First-principles data

| crystal | theory | remark | result |
|---|---|---|---|
| Au3La in contact with a-SiO2 | r²SCAN with HSE06 band edges | a learned potential made the glass; doubtful | EF − Ev at the interface 5.70 eV |
| CoZr on amorphous HfO2 | r²SCAN with HSE06 band edges | a learned potential made the glass; doubtful | EF − Ev at the interface 4.42 eV |
| Al3Y in contact with a-HfO2 | r²SCAN with HSE06 band edges | a learned potential made the glass; doubtful | EF − Ev at the interface 4.47 eV |
| a-HfSiO4/GaN | r²SCAN with hybrid band edges | a learned potential made the glass | hole injection barrier 1.49 eV |
| Pt3Ni in contact with a-HfO2 | r²SCAN with HSE06 band edges | a learned potential made the glass; doubtful | EF − Ev at the interface 2.90 eV |
| CdNi in contact with a-HfO2 | r²SCAN with HSE06 band edges | a learned potential made the glass; doubtful | EF − Ev at the interface 4.03 eV |
| Pm-3m NdCd(111) on R3m Sb2TeSe2(0001) | r²SCAN+rVV10 with HSE06 band edges | this method failed a lab check: a barrier's change between two metals on one substrate; 4f levels left out | EF − Ev at the interface 0.670 eV |
| a-Hf0.8Zr0.2O2/4H-SiC | r²SCAN with hybrid band edges | a learned potential made the glass | hole injection barrier 2.01 eV |
| Hf3Lu in contact with a-SiO2 | r²SCAN with HSE06 band edges | a learned potential made the glass; doubtful | EF − Ev at the interface 5.82 eV |
| MgTi in contact with a-SiO2 | r²SCAN with HSE06 band edges | a learned potential made the glass; doubtful | EF − Ev at the interface 5.93 eV |
| PtRh on amorphous SiO2 | r²SCAN with HSE06 band edges | a learned potential made the glass; doubtful | EF − Ev at the interface 4.32 eV |
| Pt3Sb on amorphous ZrO2 | r²SCAN with HSE06 band edges | a learned potential made the glass; doubtful | EF − Ev at the interface 3.15 eV |
| Sr3Mn in contact with a-HfO2 | r²SCAN with HSE06 band edges | a learned potential made the glass; doubtful | EF − Ev at the interface 4.60 eV |
| Bi2Se3(0001) contacted by Ti3B4(001) | r²SCAN+rVV10 with HSE06 band edges | this method failed a lab check: a barrier's change between two metals on one substrate | EF − Ev at the interface 0.773 eV |
| W3Y in contact with a-ZrO2 | r²SCAN with HSE06 band edges | a learned potential made the glass; doubtful | EF − Ev at the interface 4.30 eV |
| a-Ge0.9Si0.1O1.71N0.19/GaN | r²SCAN with hybrid band edges | a learned potential made the glass | hole injection barrier 1.93 eV |